Computed values

According to transition-state theory on r²SCAN+rVV10, the reaction AlMe3 → C3H8Al* + H* (by C-H scission; AlMe3 = trimethylaluminium) at a full inhibitor layer of butanethiol (bound by BuSH → C4H9S* + ½ H2; 6.1 per nm²), less one molecule per cell, on clean Cu(111) (supercell area 1.48 nm², p$_{gas}$ = 10 Pa) (remark: not checked against measurements; an unconfirmed saddle; with estimated vibrations) has an Arrhenius activation energy at 250 °C, relative to the adsorbed state of 1.04 eV, a log10 of the attempt frequency for reaction from the adsorbed state in s⁻¹ at 250 °C of 12.9, a log10 of the first-order rate constant for reaction of the adsorbed species, in s⁻¹, at 250 °C of 2.8, a lg(k$_{rev}$/s⁻¹), T = 250 °C of 3.7 and a log10 γ (γ = reaction probability per collision) at 250 °C of -9.5. At the transition-state theory on ωB97M-V//r²SCAN+rVV10 level, the reaction N-H* + MoO2(acac)2 → N-MoO2(acac)* + Hacac (MoO2(acac)2 = bis(acetylacetonato)dioxomolybdenum) on AlN(0001) with every outermost Al atom capped, 75% by NH$_{2}$ and 25% by NH$_{3}$ (supercell area 1.00 nm², p$_{gas}$ = 10 Pa) (remark: r2SCAN+rVV10 missed its lab check on sticking probabilities; a higher saddle may lie on the way; an unconfirmed saddle; an upper limit; crowded by its periodic images; from a constrained structure, not a true saddle; the polar slab has an unscreened field) shows an Arrhenius activation energy at 250 °C, relative to the adsorbed state of 1.90 eV and a log10 of the first-order rate constant for reaction of the adsorbed species, in s⁻¹, at 250 °C of -6.6. At the transition-state theory on optB88-vdW//r²SCAN+rVV10 level, the reaction O-H* + HfCl4 → O-HfCl3* + HCl at a full inhibitor layer of (dimethylamino)trimethylsilane (bound by SiMe3(NMe2) + H* → SiC3H9* + C2H7N; 2.7 per nm²), less one molecule per cell, on Mo native oxide, modeled as a-MoO$_{3}$ with 4.1 OH/nm² (supercell area 1.46 nm², p$_{gas}$ = 10 Pa) (remark: not checked against measurements; a surface atom is drawn up, over an unknown barrier; an unconfirmed saddle; one patch of a glass that a learned potential made; with estimated vibrations) shows an Arrhenius activation energy at 250 °C, relative to the adsorbed state of 0.60 eV, a log10 of the first-order rate constant for reaction of the adsorbed species, in s⁻¹, at 250 °C of 7.3, a lg(k$_{rev}$/s⁻¹), T = 250 °C of 12.3 and a log10 γ (γ = reaction probability per collision) at 250 °C of 0.0. At the transition-state theory on HSE06-D3(BJ)//r²SCAN+rVV10 level, the reaction Ru(CO)3(dmbd·H)* + H2 → RuH(CO)3* + dmbd·H2 on methylated amorphous SiO2 (a model of SiOCH), with 2.8 Si-CH3 and 1.4 OH per nm², carrying the product of O-H* + Ru(dmbd)(CO)3 → O-Ru(CO)3(dmbd·H)* (supercell area 1.45 nm², p$_{gas}$ = 10 Pa) (remark: not checked against measurements; a higher saddle may lie on the way; one patch of a glass that a learned potential made; the slab may have a lower form) shows an Arrhenius activation energy at 250 °C, relative to the adsorbed state of 0.88 eV, a log10 of the first-order rate constant for reaction of the adsorbed species, in s⁻¹, at 250 °C of 3.0, a lg(k$_{rev}$/s⁻¹), T = 250 °C of 4.4 and a log10 γ (γ = reaction probability per collision) at 250 °C of -9.7. At the transition-state theory on rev-vdW-DF2//r²SCAN+rVV10 level, the reaction OH* + Hacac → acac* + H2O (Hacac = acetylacetone (enol)) on a-HfO$_{2}$ with an OH site density of 6.7 sites/nm² (supercell area 1.19 nm², p$_{gas}$ = 10 Pa) (remark: this method missed its lab check on sticking probabilities; one patch of a glass that a learned potential made) shows an Arrhenius activation energy at 250 °C, relative to the adsorbed state of 0.38 eV, a log10 of the first-order rate constant for reaction of the adsorbed species, in s⁻¹, at 250 °C of 9.1, a lg(k$_{rev}$/s⁻¹), T = 250 °C of 10.8 and a log10 γ (γ = reaction probability per collision) at 250 °C of 0.0. According to transition-state theory on r²SCAN+rVV10, the reaction O-H* + ZnEt2 → O-ZnEt* + C2H6 (ZnEt2 = diethylzinc) on a-Al$_{2}$O$_{3}$ with an OH site density of 7.2 sites/nm² (supercell area 1.11 nm², p$_{gas}$ = 10 Pa) (remark: this method missed its lab check on sticking probabilities; one patch of a glass that a learned potential made; the slab has a lower form) has an Arrhenius activation energy at 250 °C, relative to the adsorbed state of 0.32 eV, a log10 of the attempt frequency for reaction from the adsorbed state in s⁻¹ at 250 °C of 12.0, a log10 of the first-order rate constant for reaction of the adsorbed species, in s⁻¹, at 250 °C of 8.9, a lg(k$_{rev}$/s⁻¹), T = 250 °C of -3.2 and a log10 γ (γ = reaction probability per collision) at 250 °C of 0.0. According to transition-state theory on rev-vdW-DF2//r²SCAN+rVV10, the reaction N-H* + HfCp(NMe2)3 → N-Hf(C5H5)(NMe2)2* + HNMe2 (HfCp(NMe2)3 = (cyclopentadienyl)tris(dimethylamido)hafnium) at a full inhibitor layer of methanesulfonic acid (bound by MeSO3H + NH2* → CH3SO3* + NH3; 3.4 per nm²) on a-Si$_{3}$N$_{4}$ with 4.3 NH$_{2}$/nm² and 4.3 NH/nm² (supercell area 1.16 nm², p$_{gas}$ = 10 Pa) (remark: not checked against measurements; a spectator ligand has slipped on or left its metal; from a constrained structure, not a true saddle; its edge-sharing tetrahedra may be unusually reactive; one patch of a glass that a learned potential made; the slab has a lower form; with estimated vibrations) has an Arrhenius activation energy at 250 °C, relative to the adsorbed state of 2.62 eV, a log10 of the first-order rate constant for reaction of the adsorbed species, in s⁻¹, at 250 °C of -14.2 and a log10 γ (γ = reaction probability per collision) at 250 °C of -29.1. At the transition-state theory on rev-vdW-DF2//r²SCAN+rVV10 level, the reaction O-H* + MoO2Cl2 → O-MoO2Cl* + HCl at a full inhibitor layer of 3-hexyne (bound by hexyne + H* → C6H11*; 2.7 per nm²) on a-TiO$_{2}$ with an OH site density of 4.1 sites/nm² (supercell area 1.46 nm², p$_{gas}$ = 10 Pa) (remark: not checked against measurements; an unconfirmed saddle; one patch of a glass that a learned potential made; with estimated vibrations) shows an Arrhenius activation energy at 400 °C, relative to the adsorbed state of 0.25 eV, a log10 of the first-order rate constant for reaction of the adsorbed species, in s⁻¹, at 400 °C of 11.4, a lg(k$_{rev}$/s⁻¹), T = 400 °C of 13.1 and a log10 γ (γ = reaction probability per collision) at 400 °C of -2.6. At the transition-state theory on rev-vdW-DF2//r²SCAN+rVV10 level, the reaction O-H* + HfCl4 → O-HfCl3* + HCl at a full inhibitor layer of trimethoxy(propyl)silane (bound by Si(nPr)(OMe)3 + H* → SiC5H13O2* + CH4O; 1.8 per nm²), less one molecule per cell, on TiN(111), with a full layer of O in the places of the next N, and H on one O in three (1.62 nm² cell, gas at 10 Pa) (remark: not checked against measurements; with estimated vibrations) shows an Arrhenius activation energy at 250 °C, relative to the adsorbed state of 0.61 eV, a log10 of the first-order rate constant for reaction of the adsorbed species, in s⁻¹, at 250 °C of 7.2, a lg(k$_{rev}$/s⁻¹), T = 250 °C of 3.4, an Arrhenius activation energy for desorption of the gaseous product at 250 °C of 0.24 eV, a log10 of the desorption rate constant of the gaseous product in s⁻¹ at 250 °C of 12.0 and a log10 γ (γ = reaction probability per collision) at 250 °C of 0.0. At the transition-state theory on optB88-vdW//r²SCAN+rVV10 level, the reaction SiH2I2 → SiH2I* + I* at a full inhibitor layer of butanethiol (bound by BuSH → C4H9* + S* + ½ H2; 2.7 per nm²) on bare W(110) (1.48 nm² cell, gas at 10 Pa) (remark: not checked against measurements; from a constrained structure, not a true saddle; the inhibitors move aside, over an unknown barrier; the top may be a constrained point on the way into the layer; with estimated vibrations) shows an Arrhenius activation energy at 400 °C, relative to the adsorbed state of 1.16 eV, a log10 of the first-order rate constant for reaction of the adsorbed species, in s⁻¹, at 400 °C of 3.5 and a log10 γ (γ = reaction probability per collision) at 400 °C of -9.1. At the transition-state theory on rev-vdW-DF2//r²SCAN+rVV10 level, the reaction [C4H9S]* + Mo(cht)(CO)3 → [C4H9S]Mo(cht)(CO)2* + CO (Mo(cht)(CO)3 = tricarbonyl(cycloheptatriene)molybdenum) at a full inhibitor layer of butanethiol (bound by BuSH → C4H9S* + ½ H2; 5.9 per nm²) on clean Mo(110) (supercell area 1.54 nm², p$_{gas}$ = 10 Pa) (remark: not checked against measurements; a higher saddle may lie on the way; a spectator ligand has slipped on or left its metal; from a constrained structure, not a true saddle; the products lie above the transition state; with estimated vibrations) shows an Arrhenius activation energy at 250 °C, relative to the adsorbed state of 2.47 eV, a log10 of the first-order rate constant for reaction of the adsorbed species, in s⁻¹, at 250 °C of -14.1 and a log10 γ (γ = reaction probability per collision) at 250 °C of -29.7. According to transition-state theory on rev-vdW-DF2//r²SCAN+rVV10, the reaction [C5H6O2]H* + Hf(NEtMe)4 → [C5H6O2]Hf(NEtMe)3* + HNEtMe (Hf(NEtMe)4 = tetrakis(ethylmethylamido)hafnium) at a full inhibitor layer of acetylacetone (enol) (bound by Hacac → C5H7O2* + ½ H2; 2.5 per nm²) on clean Ru(0001) (supercell area 1.57 nm², p$_{gas}$ = 10 Pa) (remark: not checked against measurements; the top may be a constrained point on the way into the layer; with estimated vibrations) has an Arrhenius activation energy at 250 °C, relative to the adsorbed state of 0.49 eV, a log10 of the first-order rate constant for reaction of the adsorbed species, in s⁻¹, at 250 °C of 5.0, a lg(k$_{rev}$/s⁻¹), T = 250 °C of 3.3 and a log10 γ (γ = reaction probability per collision) at 250 °C of -6.9. According to transition-state theory on HSE06-D3(BJ)//r²SCAN+rVV10, the reaction [C5H7O2]* + Hf(NMe2)4 → NMe2* + [C5H7O2]Hf(NMe2)3* (Hf(NMe2)4 = tetrakis(dimethylamido)hafnium) at a full inhibitor layer of acetylacetone (enol) (bound by Hacac + OH* → C5H7O2* + H2O; 2.8 per nm²) on Cu2O(100) with 5.6 bridging OH per nm² (a model of copper's native oxide) (1.43 nm² cell, gas at 10 Pa) (remark: not checked against measurements; from a constrained structure, not a true saddle; with estimated vibrations) has an Arrhenius activation energy at 250 °C, relative to the adsorbed state of 2.25 eV, a log10 of the first-order rate constant for reaction of the adsorbed species, in s⁻¹, at 250 °C of -11.7 and a log10(forward TOF / s⁻¹) at 250 °C, without the back reaction of -21.6. At the transition-state theory on optB88-vdW//r²SCAN+rVV10 level, the reaction MoHOBr2* + H2 → MoH2OBr* + HBr on Si(100)-(2×1), with one H on each dimer atom, carrying the product of MoO2Br2 → MoOBr2(H)* + O* (with what it took from the surface in brackets) (supercell area 1.18 nm², p$_{gas}$ = 10 Pa) (remark: not checked against measurements) shows an Arrhenius activation energy at 250 °C, relative to the adsorbed state of 0.96 eV, a log10 of the first-order rate constant for reaction of the adsorbed species, in s⁻¹, at 250 °C of 0.4, a lg(k$_{rev}$/s⁻¹), T = 250 °C of 9.1, a log10 of the desorption rate constant of the gaseous product in s⁻¹ at 250 °C of 12.6 and a log10 γ (γ = reaction probability per collision) at 250 °C of -11.8. At the transition-state theory on rev-vdW-DF2//r²SCAN+rVV10 level, the reaction MoOF4 → MoOF3* + F* on OH-covered wurtzite CoO(0001) (5.7 bridging OH/nm²) as a model for the native oxide on Co (supercell area 1.40 nm², p$_{gas}$ = 10 Pa) (remark: this method missed its lab check on sticking probabilities; a higher saddle may lie on the way; includes a rearrangement of the surface; other bonds change too; this method nearly closes the oxide's gap) shows an Arrhenius activation energy at 250 °C, relative to the adsorbed state of 0.65 eV, a log10 of the first-order rate constant for reaction of the adsorbed species, in s⁻¹, at 250 °C of 6.7 and a log10(forward TOF / s⁻¹) at 250 °C, without the back reaction of 4.2. At the transition-state theory on r²SCAN+rVV10 level, the reaction [C2H5O]* + HfCl4 → Cl* + [C2H5O]HfCl3 at a full inhibitor layer of ethanol (bound by EtOH → C2H5O* + H*; 5.1 per nm²) on clean TiSi$_{2}$(001) with the C54 structure (supercell area 1.57 nm², p$_{gas}$ = 10 Pa) (remark: not checked against measurements; the slab has a lower form; with estimated vibrations) shows an Arrhenius activation energy at 250 °C, relative to the adsorbed state of 0.65 eV, a log10 of the attempt frequency for reaction from the adsorbed state in s⁻¹ at 250 °C of 11.9, a log10 of the first-order rate constant for reaction of the adsorbed species, in s⁻¹, at 250 °C of 5.7, a lg(k$_{rev}$/s⁻¹), T = 250 °C of 12.4 and a log10 γ (γ = reaction probability per collision) at 250 °C of -8.5.